[r2SCAN+SOC] tetragonal Pt1 Rh2 in I4/mmm, (110) slab, 9.5 Å thick film: density of states within about 0.2 eV of the Fermi level = 1.627 states/eV per atom